Simulation summary

With PBEsol, we obtain for a Ni-for-Ir substitution (next to 12 Ir) in Ir7Ga in #225 (3.57% Ni substitution) a density of electronic states g(E) within roughly 0.4 eV on either side of the Fermi level of 0.850 states/eV per atom. Calculations on Sc2VFeO6 in #14 with HSE06 (remark: doubtful: it includes the strain energy of another functional's geometry) yield a ΔE_mix vs. Pnma ScVO3 and Pnma ScFeO3 of -1.696 meV atom⁻¹. With HSE06, we obtain for CaPb4Te5 in #87 an atomic volume of 34.3 Å3/atom. Calculations on a neutral O interstitial in BaSr2Zn in #12 (32 atoms per supercell) with PBEsol yield a density of electronic states g(E) within roughly 0.4 eV on either side of the Fermi level of 0.945 states/eV per atom. Calculations on a neutral W antisite on the Ta site (site 1 of 3) in Ta3NbW2Ru2 in #25 (32-atom supercell, elemental reference states) with r2SCAN+SOC (remark: doubtful: it includes the strain energy of another functional's geometry) yield an E_form of 0.98 eV. Calculations on Ga2AlAs3 in #4 with r2SCAN yield an a-axis length of 5.673 Å, a b of 5.665 Å and a lattice parameter c of 8.970 Å. With LDA, we obtain for a sheet of h-BN in #194 (5L) a cleavage energy of 0.16 J m-2. Calculations on Fe2Ni3Cu in P4/mmm with PBEsol yield a shear sound speed (polycrystalline) of 3.206 km/s and a Debye temperature (elastic) of 482.8 K. With r2SCAN, we obtain for a neutral Rh monovacancy in Mg3TiRh4 in #123 (32-atom supercell, elemental reference states) an E_form of 1.95 eV. Calculations on a neutral In antisite on the Pd site in HfPd2In in #123 (32 atoms per supercell) with BEEF-vdW yield a density of electronic states g(E) within roughly 0.4 eV on either side of the Fermi level of 0.449 states/eV per atom. With r2SCAN+D3(BJ)-ATM, we obtain for Ag6Al in #12 an atomic volume of 16.7 Å3/atom. With MACE-MPA-0 (machine-learned potential), we obtain for Cd5Zn2Se7 in #160 a G_VRH of 14.72 GPa, a Hill-averaged Young's modulus of 39.62 GPa, an elastic constant C11 of 65.98 GPa, an elastic constant C12 of 31.85 GPa, an elastic constant C13 of 28.01 GPa and an elastic constant C33 of 77.47 GPa. With HSE06, we obtain for the (10-10) surface of Mg3Y3Au2Ga in P-62m (13.1 Å film) a work function Φ of 3.25 eV. With AM05, we obtain for a neutral Cs monovacancy (8-fold site) in Cs3CdCl5 in #140 (36-atom supercell, elemental reference states) (remark: doubtful: it includes the strain energy of another functional's geometry) an E_form of 5.20 eV. Calculations on the (100) surface of SrNi2Ga2 in #139 (12.4 Å thin film) with N12 yield a work function Φ of 3.31 eV. Calculations on Zn substituting for In (site 1 of 6) in In3AlN4 in P3m1 (1 in 18) with PBEsol yield a calculated electronic gap between occupied and empty levels of 0.000 eV.